First-principles data

Q: What does PBEsol+DMFT give for LiTiTe$_{2}$(11-20) in P-3m1, no. 164 (9.7 Å thick)?
A: The max. long-lived d moment (PM state) is 0.831 μ_B, the max. instantaneous d moment is 1.704 μ_B and the quasi-particle mass in units of the bare band mass is 1.653.

Task: estimate the DFT-r2SCAN result for ZnTe(11-20) in P6$_{4}$22, no. 181 (7.1 Å thick).
Answer: γ$_{surf}$ 0.36 J m⁻²
As measured, ZnTe (F-43m) has a surface energy of 0.56 J/m² ((110) face, fracture energy, fracture experiments).

Task: estimate the PET-OMat-S+D3(BJ) (machine-learned potential) result for RbPt2S3 in R-3m.
Answer: volume 23.6 Å³/atom

Q: What does DFT-HSE06 give for HfO$_{2}$(010) in Pbcn, no. 60 (11.4 Å thick)?
A: The computed E$_{gap}$ is 5.78 eV.
Experiment gives HfO2 (phase not stated) a band gap of 6.0 eV (gate dielectric).